Relaxed structures from a DFT study of the reaction O-GaEt(OH)* + H2O → O-Ga(OH)2* + C2H6 (co-reactant's ligand exchange; following O-H* + GaEt3 → O-GaEt2* + C2H6 and then O-GaEt2* + H2O → O-GaEt(OH)* + C2H6; the grafted Ga is bonded to one O and one OH of the surface) on α-cristobalite SiO2(101) with 4.9 single silanols per nm²

They can include metastable forms, forms that only their symmetry keeps from distorting, and reference structures, such as a clean host or a free molecule. Many lattices were held, and may come from another functional. Learned potentials proposed many of the starting structures, and made any amorphous part.

A slab (2 C, 1 Ga, 23 H, 66 O and 32 Si atoms), relaxed in r2SCAN+rVV10 with the first 40 atoms held:
124
Lattice="12.8567 0 0 -2.0524 12.6918 0 0 0 25" pbc="T T F"
H 7.08 2.814 6
H 3.353 5.987 6
H -0.375 9.16 6
H 8.755 12.333 6
H 1.73 0.184 6.474
H 10.859 3.357 6.474
H 7.132 6.53 6.474
H 3.405 9.703 6.474
O 5.86 1.102 7.332
O 2.133 4.275 7.332
O 11.262 7.448 7.332
O 7.535 10.621 7.332
Si 6.589 2.542 7.355
Si 2.862 5.715 7.355
Si -0.866 8.888 7.355
Si 8.264 12.061 7.355
Si 2.254 0.294 7.843
O 9.266 0.518 7.774
Si 11.383 3.467 7.843
O 5.539 3.691 7.774
Si 7.656 6.64 7.843
O 1.812 6.864 7.774
Si 3.929 9.813 7.843
O 10.942 10.037 7.774
O 0 2.816 7.898
O 9.129 5.989 7.898
O 5.402 9.162 7.898
O 1.675 12.335 7.898
Si 5.232 0.017 8.345
O 2.383 1.84 8.29
Si 1.505 3.19 8.345
O 11.512 5.013 8.29
Si 10.634 6.363 8.345
O 7.785 8.186 8.29
Si 6.907 9.536 8.345
O 4.058 11.358 8.29
O 7.806 2.577 8.414
O 4.078 5.75 8.414
O 0.351 8.923 8.414
O 9.48 12.096 8.414
Si 5.382 4.895 8.845
Si 9.101 1.718 8.851
O 10.41 2.669 8.868
O 6.682 5.852 8.866
Si 1.65 8.064 8.853
O 2.954 9.017 8.867
Si 10.782 11.238 8.859
O -0.776 12.2 8.866
O 5.228 0.681 9.815
O 1.542 3.805 9.838
O 10.669 7.01 9.822
O 6.919 10.17 9.828
O 8.867 1.149 10.343
O 5.212 4.315 10.342
O 1.448 7.459 10.339
O 10.608 10.68 10.367
O 9.263 5.312 11.23
O 1.789 11.67 11.242
Si 4.606 0.401 11.275
O 0.105 2.154 11.303
Si 0.888 3.569 11.287
Si 10.012 6.748 11.266
O 5.477 8.541 11.299
Si 6.271 9.954 11.289
O -0.133 4.775 11.611
O 8.975 7.932 11.613
O 5.274 11.172 11.624
O 3.569 1.587 11.672
Si 9.388 1.327 11.864
Si 5.721 4.548 11.86
Si 1.952 7.669 11.865
Si -1.755 10.852 11.906
O 10.857 0.669 12.007
O 7.184 3.921 12.118
O 3.418 7.024 12.08
O -0.275 10.264 12.128
O 5.828 6.11 12.24
O 2.09 9.23 12.222
O 9.558 2.889 12.257
O -1.688 12.412 12.344
O 5.794 0.48 12.362
Si 12.371 1.087 12.364
O 2.053 3.596 12.418
Si 8.735 4.275 12.365
O 11.177 6.774 12.392
Si 4.943 7.458 12.384
O 7.462 9.957 12.386
Si 1.284 10.627 12.397
Si 3.404 2.77 12.747
Si -0.364 5.906 12.75
O 4.667 3.767 12.807
O 0.911 6.893 12.839
Si 8.762 9.07 12.753
O 10.056 10.038 12.839
Si 5.031 12.276 12.798
O 8.372 0.576 12.866
O 12.492 1.845 13.814
O 8.951 4.955 13.834
O 1.592 11.258 13.83
O 5.051 8.062 13.89
O 3.241 2.093 14.243
H 9.866 4.964 14.154
O -0.71 5.167 14.165
H 5.93 8.342 14.178
O 8.411 8.367 14.177
O 4.714 11.601 14.208
H -0.388 4.261 14.258
H 2.873 5.267 14.296
H 8.713 7.461 14.312
H 12.262 1.324 14.589
H 2.783 2.653 14.88
Ga 3.06 11.233 14.9
H 4.155 0.923 15.061
C 2.922 5.348 15.385
H 5.024 5.849 15.463
H 2.551 6.344 15.641
O 4.709 0.353 15.66
H 4.713 4.13 15.66
H 5.516 0.848 15.846
H 2.206 4.634 15.816
C 4.335 5.127 15.907
H 3.777 9.455 16.167
O 3.075 10.104 16.277
H 4.381 5.245 16.992

A slab (2 C, 1 Ga, 23 H, 66 O and 32 Si atoms), relaxed in r2SCAN+rVV10 with the first 40 atoms held:
124
Lattice="12.8567 0 0 -2.0524 12.6918 0 0 0 25" pbc="T T F"
H 7.08 2.814 6
H 3.353 5.987 6
H -0.375 9.16 6
H 8.755 12.333 6
H 1.73 0.184 6.474
H 10.859 3.357 6.474
H 7.132 6.53 6.474
H 3.405 9.703 6.474
O 5.86 1.102 7.332
O 2.133 4.275 7.332
O 11.262 7.448 7.332
O 7.535 10.621 7.332
Si 6.589 2.542 7.355
Si 2.862 5.715 7.355
Si -0.866 8.888 7.355
Si 8.264 12.061 7.355
Si 2.254 0.294 7.843
O 9.266 0.518 7.774
Si 11.383 3.467 7.843
O 5.539 3.691 7.774
Si 7.656 6.64 7.843
O 1.812 6.864 7.774
Si 3.929 9.813 7.843
O 10.942 10.037 7.774
O 0 2.816 7.898
O 9.129 5.989 7.898
O 5.402 9.162 7.898
O 1.675 12.335 7.898
Si 5.232 0.017 8.345
O 2.383 1.84 8.29
Si 1.505 3.19 8.345
O 11.512 5.013 8.29
Si 10.634 6.363 8.345
O 7.785 8.186 8.29
Si 6.907 9.536 8.345
O 4.058 11.358 8.29
O 7.806 2.577 8.414
O 4.078 5.75 8.414
O 0.351 8.923 8.414
O 9.48 12.096 8.414
Si 9.104 1.721 8.846
Si 5.381 4.894 8.847
O 10.41 2.671 8.869
O 6.681 5.853 8.865
Si 1.65 8.062 8.853
O 2.954 9.018 8.866
Si 10.78 11.237 8.856
O -0.775 12.195 8.867
O 5.219 0.679 9.819
O 1.55 3.805 9.836
O 10.682 7.01 9.82
O 6.904 10.179 9.83
O 8.883 1.144 10.339
O 5.221 4.306 10.341
O 1.459 7.449 10.335
O 10.582 10.67 10.357
O 9.289 5.288 11.212
O 1.816 11.634 11.223
Si 4.601 0.38 11.28
O 0.15 2.121 11.285
Si 0.926 3.544 11.297
Si 10.04 6.723 11.266
O 5.535 8.476 11.276
Si 6.304 9.898 11.299
O -0.111 4.734 11.636
O 8.995 7.897 11.624
O 3.567 1.539 11.729
O 5.264 11.066 11.721
Si 9.451 1.328 11.842
Si 5.744 4.503 11.86
Si 1.976 7.644 11.859
Si -1.74 10.814 11.883
O 10.91 0.661 11.975
O -0.261 10.201 12.035
O 7.217 3.882 12.085
O 3.45 7.006 12.06
O 2.119 9.205 12.217
O 5.828 0.444 12.336
O 9.602 2.88 12.255
O 5.861 6.063 12.257
O -1.645 12.367 12.337
Si 12.431 1.055 12.357
O 2.095 3.578 12.415
Si 8.76 4.258 12.352
O 11.206 6.746 12.386
Si 4.979 7.409 12.366
O 7.502 9.932 12.38
Si 1.281 10.587 12.36
Si 5.08 12.292 12.746
O 8.424 0.558 12.834
Si 3.425 2.734 12.808
O 4.703 3.723 12.81
Si -0.336 5.88 12.761
O 0.944 6.864 12.833
Si 8.794 9.037 12.76
O 10.093 9.998 12.839
O 12.547 1.782 13.815
O 8.968 4.948 13.815
O 1.521 11.234 13.795
O 5.095 8.046 13.862
H 9.872 4.919 14.161
O -0.696 5.178 14.187
H 5.985 8.204 14.206
O 8.42 8.34 14.182
O 4.787 11.663 14.247
O 3.274 2.089 14.297
H 3.041 5.317 14.35
H 8.754 7.45 14.342
H -0.294 4.318 14.359
H -0.054 1.23 14.558
H 3.26 2.735 15.012
H 4.748 12.33 14.962
H 3.779 8.92 15.051
Ga 2.814 11.022 15.051
C 3.128 5.424 15.435
H 5.272 5.741 15.448
H 4.447 0.513 15.604
H 4.829 4.063 15.711
H 2.858 6.456 15.675
O 3.215 9.412 15.667
H 2.37 4.783 15.901
C 4.532 5.095 15.928
O 2.958 12.536 16.016
H 4.617 5.24 17.008

A slab (2 C, 1 Ga, 23 H, 66 O and 32 Si atoms), relaxed in r2SCAN+rVV10 with the first 40 atoms held:
124
Lattice="12.8567 0 0 -2.0524 12.6918 0 0 0 25" pbc="T T F"
H 7.08 2.814 6
H 3.353 5.987 6
H -0.375 9.16 6
H 8.755 12.333 6
H 1.73 0.184 6.474
H 10.859 3.357 6.474
H 7.132 6.53 6.474
H 3.405 9.703 6.474
O 5.86 1.102 7.332
O 2.133 4.275 7.332
O 11.262 7.448 7.332
O 7.535 10.621 7.332
Si 6.589 2.542 7.355
Si 2.862 5.715 7.355
Si -0.866 8.888 7.355
Si 8.264 12.061 7.355
Si 2.254 0.294 7.843
O 9.266 0.518 7.774
Si 11.383 3.467 7.843
O 5.539 3.691 7.774
Si 7.656 6.64 7.843
O 1.812 6.864 7.774
Si 3.929 9.813 7.843
O 10.942 10.037 7.774
O 0 2.816 7.898
O 9.129 5.989 7.898
O 5.402 9.162 7.898
O 1.675 12.335 7.898
Si 5.232 0.017 8.345
O 2.383 1.84 8.29
Si 1.505 3.19 8.345
O 11.512 5.013 8.29
Si 10.634 6.363 8.345
O 7.785 8.186 8.29
Si 6.907 9.536 8.345
O 4.058 11.358 8.29
O 7.806 2.577 8.414
O 4.078 5.75 8.414
O 0.351 8.923 8.414
O 9.48 12.096 8.414
Si 5.382 4.896 8.847
Si 10.772 11.235 8.848
Si 9.105 1.719 8.853
O 10.41 2.672 8.866
O 6.683 5.852 8.865
Si 1.651 8.066 8.857
O 2.956 9.019 8.866
O -0.776 12.186 8.87
O 5.248 0.654 9.831
O 10.687 7.009 9.82
O 6.932 10.187 9.822
O 1.542 3.779 9.851
O 5.212 4.33 10.348
O 10.486 10.639 10.319
O 8.906 1.148 10.352
O 1.468 7.493 10.358
O 9.308 5.259 11.196
O 5.517 8.479 11.21
O 1.79 11.634 11.21
Si 4.601 0.368 11.284
O 0.117 2.099 11.307
Si 0.911 3.509 11.311
Si 10.04 6.703 11.258
Si 6.3 9.894 11.271
O -0.104 4.723 11.647
O 8.972 7.859 11.612
O 3.593 1.569 11.681
O 5.267 11.07 11.672
Si 11.065 10.767 11.822
Si 9.431 1.315 11.876
Si 5.725 4.537 11.868
Si 1.955 7.696 11.893
O -0.32 10.119 11.861
O 10.892 0.664 12.06
O 7.2 3.923 12.092
O 3.436 7.086 12.112
O 9.563 2.87 12.301
O 5.829 6.096 12.281
O 2.052 9.25 12.311
Si 1.161 10.61 12.317
O -1.653 12.315 12.262
O 5.788 0.394 12.393
Si 12.437 1.01 12.39
O 2.069 3.526 12.447
Si 8.75 4.263 12.354
O 11.2 6.734 12.385
Si 4.978 7.465 12.361
O 7.477 9.894 12.381
Si 8.774 8.999 12.747
O 8.382 0.54 12.836
Si 3.438 2.733 12.804
O 4.691 3.747 12.812
Si -0.338 5.874 12.761
O 0.93 6.872 12.844
O 10.071 9.962 12.824
Si 5.059 12.241 12.763
O 1.171 11.346 13.713
O 8.961 4.995 13.8
O 5.182 8.191 13.814
O -0.206 1.62 13.879
H 9.865 4.954 14.149
O -0.698 5.182 14.194
H 6.087 8.164 14.158
O 8.421 8.283 14.17
O 4.78 11.594 14.248
O 3.406 2.137 14.313
H 8.693 7.36 14.259
H 4.845 10.631 14.302
H -0.293 4.325 14.374
H 0.405 1.11 14.452
H 2.629 1.626 14.66
H 4.479 0.958 15.08
H 3.38 12.382 15.142
H 0.611 8.681 15.245
O 1.766 0.441 15.449
Ga 0.946 11.71 15.463
O 4.678 0.134 15.595
H -0.921 9.308 15.845
C 0.102 9.054 16.139
H 1.501 0.689 16.341
C 0.838 10.254 16.746
H 0.041 8.224 16.85
H 1.857 9.978 17.036
H 0.341 10.601 17.657

A slab (2 C, 1 Ga, 23 H, 66 O and 32 Si atoms), relaxed in r2SCAN+rVV10 with the first 40 atoms held:
124
Lattice="12.8567 0 0 -2.0524 12.6918 0 0 0 25" pbc="T T F"
H 7.08 2.814 6
H 3.353 5.987 6
H -0.375 9.16 6
H 8.755 12.333 6
H 1.73 0.184 6.474
H 10.859 3.357 6.474
H 7.132 6.53 6.474
H 3.405 9.703 6.474
O 5.86 1.102 7.332
O 2.133 4.275 7.332
O 11.262 7.448 7.332
O 7.535 10.621 7.332
Si 6.589 2.542 7.355
Si 2.862 5.715 7.355
Si -0.866 8.888 7.355
Si 8.264 12.061 7.355
Si 2.254 0.294 7.843
O 9.266 0.518 7.774
Si 11.383 3.467 7.843
O 5.539 3.691 7.774
Si 7.656 6.64 7.843
O 1.812 6.864 7.774
Si 3.929 9.813 7.843
O 10.942 10.037 7.774
O 0 2.816 7.898
O 9.129 5.989 7.898
O 5.402 9.162 7.898
O 1.675 12.335 7.898
Si 5.232 0.017 8.345
O 2.383 1.84 8.29
Si 1.505 3.19 8.345
O 11.512 5.013 8.29
Si 10.634 6.363 8.345
O 7.785 8.186 8.29
Si 6.907 9.536 8.345
O 4.058 11.358 8.29
O 7.806 2.577 8.414
O 4.078 5.75 8.414
O 0.351 8.923 8.414
O 9.48 12.096 8.414
Si 5.382 4.896 8.847
Si 10.772 11.235 8.847
Si 9.106 1.719 8.852
O 10.41 2.673 8.867
O 6.683 5.852 8.865
Si 1.651 8.066 8.857
O 2.956 9.019 8.865
O -0.776 12.186 8.87
O 5.247 0.655 9.831
O 10.686 7.009 9.82
O 6.93 10.188 9.822
O 1.541 3.78 9.851
O 5.214 4.328 10.348
O 10.488 10.638 10.318
O 8.906 1.148 10.351
O 1.469 7.493 10.359
O 9.306 5.261 11.198
O 5.514 8.481 11.211
O 1.788 11.636 11.212
Si 4.599 0.37 11.284
O 0.115 2.102 11.307
Si 0.911 3.512 11.311
Si 10.038 6.705 11.258
Si 6.297 9.896 11.271
O -0.104 4.726 11.648
O 8.971 7.862 11.612
O 3.592 1.571 11.682
O 5.266 11.072 11.675
Si 11.065 10.768 11.822
Si 9.432 1.316 11.875
Si 5.726 4.536 11.869
Si 1.955 7.696 11.894
O -0.32 10.119 11.865
O 10.892 0.664 12.059
O 7.201 3.922 12.097
O 3.435 7.086 12.118
O 9.565 2.87 12.298
O 5.83 6.096 12.276
O 2.053 9.25 12.311
Si 1.161 10.61 12.319
O -1.651 12.317 12.259
O 5.787 0.398 12.392
Si 12.437 1.011 12.39
O 2.068 3.529 12.447
Si 8.751 4.263 12.355
O 11.198 6.737 12.385
Si 4.979 7.465 12.362
O 7.475 9.896 12.38
Si 8.772 9.002 12.746
O 8.381 0.542 12.835
Si 3.437 2.735 12.804
O 4.69 3.749 12.814
Si -0.339 5.878 12.76
O 0.929 6.876 12.846
O 10.07 9.966 12.824
Si 5.057 12.245 12.764
O 1.172 11.344 13.716
O 8.966 4.991 13.803
O 5.188 8.185 13.816
O -0.206 1.619 13.879
H 9.872 4.953 14.146
O -0.702 5.187 14.195
H 6.095 8.162 14.155
O 8.418 8.287 14.168
O 4.777 11.601 14.25
O 3.403 2.139 14.313
H 8.697 7.367 14.263
H 4.843 10.639 14.307
H -0.288 4.336 14.381
H 0.404 1.106 14.453
H 2.625 1.629 14.66
H 4.473 0.96 15.083
H 3.375 12.385 15.143
H 0.45 8.726 15.219
O 1.761 0.44 15.451
Ga 0.942 11.711 15.465
O 4.671 0.135 15.596
H -1.014 9.387 15.94
C 0.017 9.09 16.155
H 1.492 0.685 16.343
C 0.834 10.249 16.74
H -0.024 8.243 16.846
H 1.854 9.926 16.97
H 0.4 10.602 17.681

A slab (2 C, 1 Ga, 23 H, 66 O and 32 Si atoms), relaxed in r2SCAN+rVV10 with the first 40 atoms held:
124
Lattice="12.8567 0 0 -2.0524 12.6918 0 0 0 25" pbc="T T F"
H 7.08 2.814 6
H 3.353 5.987 6
H -0.375 9.16 6
H 8.755 12.333 6
H 1.73 0.184 6.474
H 10.859 3.357 6.474
H 7.132 6.53 6.474
H 3.405 9.703 6.474
O 5.86 1.102 7.332
O 2.133 4.275 7.332
O 11.262 7.448 7.332
O 7.535 10.621 7.332
Si 6.589 2.542 7.355
Si 2.862 5.715 7.355
Si -0.866 8.888 7.355
Si 8.264 12.061 7.355
Si 2.254 0.294 7.843
O 9.266 0.518 7.774
Si 11.383 3.467 7.843
O 5.539 3.691 7.774
Si 7.656 6.64 7.843
O 1.812 6.864 7.774
Si 3.929 9.813 7.843
O 10.942 10.037 7.774
O 0 2.816 7.898
O 9.129 5.989 7.898
O 5.402 9.162 7.898
O 1.675 12.335 7.898
Si 5.232 0.017 8.345
O 2.383 1.84 8.29
Si 1.505 3.19 8.345
O 11.512 5.013 8.29
Si 10.634 6.363 8.345
O 7.785 8.186 8.29
Si 6.907 9.536 8.345
O 4.058 11.358 8.29
O 7.806 2.577 8.414
O 4.078 5.75 8.414
O 0.351 8.923 8.414
O 9.48 12.096 8.414
Si 1.645 8.065 8.845
Si 9.108 1.72 8.857
O 10.408 2.678 8.865
Si 5.377 4.89 8.852
O 6.677 5.853 8.867
O 2.959 9.01 8.87
Si 10.785 11.239 8.852
O -0.774 12.197 8.865
O 5.25 0.69 9.812
O 1.547 3.858 9.806
O 10.658 7.014 9.824
O 6.891 10.127 9.85
O 5.195 4.297 10.345
O 1.388 7.474 10.324
O 10.613 10.659 10.35
O 8.954 1.15 10.367
O 0.134 2.154 11.202
Si 0.898 3.581 11.248
O 9.222 5.348 11.236
O 1.881 11.636 11.214
Si 4.613 0.41 11.269
Si 10.025 6.755 11.279
Si 6.337 9.952 11.351
O 5.55 8.545 11.509
O -0.147 4.766 11.588
O 3.562 1.571 11.658
O 9.014 7.956 11.668
O 5.326 11.159 11.702
Si 1.939 7.65 11.83
Si 9.473 1.376 11.891
Si 5.686 4.469 11.877
O 3.408 6.967 11.923
Si -1.672 10.871 11.856
O -0.203 10.247 12.038
O 10.941 0.761 12.142
O 7.174 3.882 12.096
O 2.136 9.194 12.237
O -1.579 12.437 12.231
O 9.58 2.944 12.261
O 5.792 6.035 12.28
O 5.819 0.492 12.353
Si 12.501 1.122 12.361
O 2.066 3.623 12.357
Si 8.707 4.298 12.363
O 11.195 6.756 12.396
Si 4.897 7.367 12.386
O 7.579 10.033 12.382
Si 1.344 10.614 12.374
Si -0.349 5.878 12.747
Si 3.344 2.723 12.792
O 4.659 3.682 12.839
O 0.934 6.866 12.832
Si 8.872 9.135 12.767
O 10.164 10.09 12.84
Si 5.074 12.351 12.765
O 8.424 0.612 12.868
O -0.097 1.817 13.813
O 8.883 4.987 13.832
O 1.596 11.277 13.79
O 4.881 7.89 13.947
H 0.823 1.787 14.132
O 2.933 2.125 14.225
H 9.783 4.966 14.189
O -0.679 5.148 14.165
O 4.712 11.703 14.239
H -0.346 4.248 14.28
O 8.585 8.525 14.252
H 8.626 7.568 14.358
H 4.416 7.323 14.572
H 5.384 11.035 14.642
H 3.575 1.54 14.731
H 5.759 9.111 14.813
H 2.395 8.485 15.036
H 7.123 9.75 15.076
Ga 2.825 11.53 15.117
O 6.178 9.889 15.238
O 4.601 0.611 15.488
H 1.057 9.144 15.945
C 2.114 8.878 16.018
H 5.209 1.01 16.114
C 2.975 10.08 16.417
H 4.025 9.799 16.531
H 2.196 8.063 16.746
H 2.656 10.472 17.389

A slab (2 C, 1 Ga, 23 H, 66 O and 32 Si atoms), relaxed in r2SCAN+rVV10 with the first 40 atoms held:
124
Lattice="12.8567 0 0 -2.0524 12.6918 0 0 0 25" pbc="T T F"
H 7.08 2.814 6
H 3.353 5.987 6
H -0.375 9.16 6
H 8.755 12.333 6
H 1.73 0.184 6.474
H 10.859 3.357 6.474
H 7.132 6.53 6.474
H 3.405 9.703 6.474
O 5.86 1.102 7.332
O 2.133 4.275 7.332
O 11.262 7.448 7.332
O 7.535 10.621 7.332
Si 6.589 2.542 7.355
Si 2.862 5.715 7.355
Si -0.866 8.888 7.355
Si 8.264 12.061 7.355
Si 2.254 0.294 7.843
O 9.266 0.518 7.774
Si 11.383 3.467 7.843
O 5.539 3.691 7.774
Si 7.656 6.64 7.843
O 1.812 6.864 7.774
Si 3.929 9.813 7.843
O 10.942 10.037 7.774
O 0 2.816 7.898
O 9.129 5.989 7.898
O 5.402 9.162 7.898
O 1.675 12.335 7.898
Si 5.232 0.017 8.345
O 2.383 1.84 8.29
Si 1.505 3.19 8.345
O 11.512 5.013 8.29
Si 10.634 6.363 8.345
O 7.785 8.186 8.29
Si 6.907 9.536 8.345
O 4.058 11.358 8.29
O 7.806 2.577 8.414
O 4.078 5.75 8.414
O 0.351 8.923 8.414
O 9.48 12.096 8.414
Si 1.646 8.065 8.845
Si 9.108 1.72 8.857
O 10.408 2.678 8.865
Si 5.377 4.89 8.853
O 6.677 5.853 8.868
O 2.959 9.01 8.87
Si 10.785 11.239 8.852
O -0.774 12.198 8.865
O 5.249 0.69 9.812
O 1.545 3.857 9.807
O 10.657 7.015 9.823
O 6.893 10.131 9.849
O 5.196 4.301 10.347
O 1.391 7.473 10.324
O 10.614 10.655 10.347
O 8.955 1.147 10.366
O 0.123 2.163 11.209
Si 0.893 3.588 11.25
O 9.216 5.352 11.236
O 1.866 11.645 11.213
Si 4.607 0.414 11.268
Si 10.018 6.758 11.277
Si 6.331 9.951 11.347
O 5.543 8.543 11.489
O -0.146 4.778 11.588
O 3.561 1.58 11.654
O 9.008 7.961 11.662
O 5.319 11.158 11.699
Si 1.936 7.657 11.831
Si 9.469 1.375 11.89
Si 5.683 4.476 11.882
O 3.401 6.971 11.938
Si -1.677 10.873 11.855
O -0.21 10.247 12.048
O 10.936 0.762 12.149
O 7.169 3.889 12.106
O 2.133 9.203 12.23
O -1.582 12.441 12.219
O 9.574 2.944 12.256
O 5.788 6.042 12.283
O 5.812 0.489 12.354
Si 12.497 1.123 12.364
O 2.061 3.628 12.359
Si 8.705 4.3 12.365
O 11.187 6.763 12.395
Si 4.894 7.375 12.385
O 7.565 10.028 12.387
Si 1.338 10.62 12.374
Si -0.355 5.889 12.747
Si 3.341 2.728 12.792
O 4.653 3.689 12.841
O 0.925 6.881 12.834
Si 8.865 9.136 12.767
O 10.153 10.098 12.838
Si 5.068 12.35 12.762
O 8.418 0.61 12.865
O -0.095 1.806 13.819
O 8.893 4.987 13.834
O 1.596 11.281 13.791
O 4.89 7.919 13.939
H 0.828 1.78 14.131
O 2.93 2.124 14.222
H 9.797 4.97 14.18
O -0.692 5.162 14.165
O 4.706 11.702 14.237
H -0.332 4.276 14.3
O 8.588 8.522 14.252
H 8.633 7.565 14.357
H 4.368 7.402 14.563
H 5.381 11.042 14.647
H 3.572 1.539 14.73
H 5.786 9.125 14.812
H 2.407 8.521 14.977
H 7.136 9.785 15.1
Ga 2.824 11.535 15.118
O 6.187 9.906 15.251
O 4.596 0.616 15.49
C 2.154 8.861 15.986
H 1.087 9.096 15.963
H 5.166 1.005 16.156
C 2.991 10.074 16.404
H 4.046 9.812 16.515
H 2.288 8.019 16.673
H 2.664 10.444 17.381

A slab (1 Ga, 17 H, 66 O and 32 Si atoms), relaxed in r2SCAN+rVV10 with the first 40 atoms held:
116
Lattice="12.8567 0 0 -2.0524 12.6918 0 0 0 25" pbc="T T F"
H 7.08 2.814 6
H 3.353 5.987 6
H -0.375 9.16 6
H 8.755 12.333 6
H 1.73 0.184 6.474
H 10.859 3.357 6.474
H 7.132 6.53 6.474
H 3.405 9.703 6.474
O 5.86 1.102 7.332
O 2.133 4.275 7.332
O 11.262 7.448 7.332
O 7.535 10.621 7.332
Si 6.589 2.542 7.355
Si 2.862 5.715 7.355
Si -0.866 8.888 7.355
Si 8.264 12.061 7.355
Si 2.254 0.294 7.843
O 9.266 0.518 7.774
Si 11.383 3.467 7.843
O 5.539 3.691 7.774
Si 7.656 6.64 7.843
O 1.812 6.864 7.774
Si 3.929 9.813 7.843
O 10.942 10.037 7.774
O 0 2.816 7.898
O 9.129 5.989 7.898
O 5.402 9.162 7.898
O 1.675 12.335 7.898
Si 5.232 0.017 8.345
O 2.383 1.84 8.29
Si 1.505 3.19 8.345
O 11.512 5.013 8.29
Si 10.634 6.363 8.345
O 7.785 8.186 8.29
Si 6.907 9.536 8.345
O 4.058 11.358 8.29
O 7.806 2.577 8.414
O 4.078 5.75 8.414
O 0.351 8.923 8.414
O 9.48 12.096 8.414
Si 9.108 1.72 8.854
O 10.408 2.676 8.867
Si 5.378 4.893 8.855
O 6.681 5.85 8.865
Si 1.65 8.064 8.851
O 2.954 9.02 8.866
Si 10.781 11.237 8.855
O -0.775 12.194 8.865
O 5.22 0.661 9.828
O 1.524 3.841 9.817
O 10.657 7.01 9.821
O 6.936 10.181 9.824
O 1.452 7.469 10.339
O 10.585 10.653 10.348
O 8.931 1.148 10.361
O 5.193 4.331 10.358
O 0.078 2.174 11.239
O 9.193 5.348 11.229
O 5.455 8.522 11.222
Si 4.537 0.442 11.274
Si 0.852 3.599 11.259
Si 9.978 6.766 11.258
Si 6.26 9.924 11.258
O 1.711 11.715 11.273
O 3.559 1.666 11.641
O -0.181 4.804 11.577
O 8.956 7.973 11.587
O 5.242 11.14 11.588
Si 9.415 1.372 11.893
Si 5.658 4.55 11.897
Si 1.924 7.699 11.872
Si 11.07 10.86 11.883
O 3.397 7.083 12.12
O -0.324 10.233 12.124
O 10.88 0.771 12.171
O 7.13 3.939 12.151
O 2.056 9.266 12.218
O -1.667 12.429 12.244
O 9.501 2.935 12.276
O 5.787 6.119 12.271
O 5.741 0.454 12.372
Si 12.441 1.129 12.386
O 2.005 3.65 12.385
Si 8.677 4.32 12.38
O 11.132 6.787 12.393
Si 4.935 7.485 12.366
O 7.405 9.95 12.4
Si 1.219 10.643 12.406
Si -0.399 5.92 12.733
Si 8.736 9.087 12.746
Si 5.017 12.304 12.673
O 8.351 0.567 12.832
Si 3.32 2.794 12.797
O 4.605 3.784 12.848
O 0.872 6.918 12.825
O 10.001 10.09 12.83
O -0.151 1.804 13.843
O 8.918 5.018 13.834
O 5.141 8.206 13.818
O 1.476 11.253 13.855
O -0.749 5.193 14.149
O 4.633 11.556 14.122
H 0.767 1.773 14.161
O 2.944 2.152 14.222
H 9.828 4.973 14.166
H 6.027 8.125 14.2
O 8.392 8.357 14.159
H -0.334 4.34 14.328
H 8.752 7.473 14.302
H 5.03 10.693 14.327
H 3.609 1.615 14.732
Ga 2.783 11.593 15.044
O 4.713 0.655 15.463
H 2.786 9.553 16.179
H 5.118 0.907 16.296
O 3.267 10.382 16.265

A slab (1 Ga, 17 H, 66 O and 32 Si atoms), relaxed in r2SCAN+rVV10 with the first 40 atoms held:
116
Lattice="12.8567 0 0 -2.0524 12.6918 0 0 0 25" pbc="T T F"
H 7.08 2.814 6
H 3.353 5.987 6
H -0.375 9.16 6
H 8.755 12.333 6
H 1.73 0.184 6.474
H 10.859 3.357 6.474
H 7.132 6.53 6.474
H 3.405 9.703 6.474
O 5.86 1.102 7.332
O 2.133 4.275 7.332
O 11.262 7.448 7.332
O 7.535 10.621 7.332
Si 6.589 2.542 7.355
Si 2.862 5.715 7.355
Si -0.866 8.888 7.355
Si 8.264 12.061 7.355
Si 2.254 0.294 7.843
O 9.266 0.518 7.774
Si 11.383 3.467 7.843
O 5.539 3.691 7.774
Si 7.656 6.64 7.843
O 1.812 6.864 7.774
Si 3.929 9.813 7.843
O 10.942 10.037 7.774
O 0 2.816 7.898
O 9.129 5.989 7.898
O 5.402 9.162 7.898
O 1.675 12.335 7.898
Si 5.232 0.017 8.345
O 2.383 1.84 8.29
Si 1.505 3.19 8.345
O 11.512 5.013 8.29
Si 10.634 6.363 8.345
O 7.785 8.186 8.29
Si 6.907 9.536 8.345
O 4.058 11.358 8.29
O 7.806 2.577 8.414
O 4.078 5.75 8.414
O 0.351 8.923 8.414
O 9.48 12.096 8.414
Si 9.108 1.72 8.853
O 10.408 2.677 8.867
Si 5.378 4.893 8.855
O 6.68 5.85 8.865
Si 1.65 8.064 8.851
O 2.953 9.02 8.866
Si 10.781 11.237 8.854
O -0.775 12.194 8.866
O 5.22 0.664 9.826
O 1.523 3.842 9.817
O 10.657 7.01 9.822
O 6.931 10.179 9.825
O 1.453 7.468 10.34
O 10.582 10.654 10.347
O 8.934 1.148 10.36
O 5.194 4.326 10.357
O 0.077 2.179 11.242
O 9.187 5.353 11.23
O 5.449 8.528 11.233
Si 4.534 0.446 11.271
Si 0.85 3.605 11.259
Si 9.976 6.77 11.258
Si 6.257 9.928 11.262
O 1.708 11.719 11.27
O 3.554 1.67 11.638
O -0.181 4.811 11.576
O 8.956 7.979 11.584
O 5.242 11.147 11.594
Si 9.418 1.376 11.892
Si 5.659 4.547 11.895
Si 1.924 7.701 11.872
Si 11.07 10.863 11.881
O 3.394 7.084 12.129
O -0.325 10.234 12.119
O 10.882 0.774 12.176
O 7.131 3.936 12.152
O 2.057 9.269 12.213
O -1.666 12.431 12.242
O 9.506 2.94 12.27
O 5.787 6.118 12.261
O 5.737 0.463 12.37
Si 12.444 1.132 12.389
O 2.005 3.657 12.383
Si 8.676 4.322 12.379
O 11.128 6.789 12.395
Si 4.934 7.482 12.371
O 7.403 9.954 12.403
Si 1.218 10.645 12.401
Si -0.401 5.925 12.734
Si 8.736 9.092 12.744
Si 5.015 12.316 12.674
O 8.351 0.577 12.831
Si 3.318 2.798 12.795
O 4.605 3.783 12.848
O 0.867 6.927 12.828
O 10.001 10.094 12.83
O -0.145 1.801 13.848
O 8.919 5.014 13.836
O 5.145 8.183 13.83
O 1.471 11.254 13.851
O -0.75 5.196 14.149
O 4.627 11.586 14.129
H 0.775 1.776 14.161
O 2.936 2.153 14.217
H 9.83 4.972 14.163
H 6.039 8.116 14.196
O 8.391 8.36 14.158
H -0.329 4.348 14.331
H 8.759 7.48 14.303
H 5.058 10.753 14.376
H 3.594 1.613 14.733
Ga 2.767 11.597 15.048
O 4.676 0.651 15.489
H 2.875 9.521 16.114
H 5.082 0.898 16.324
O 3.262 10.389 16.266
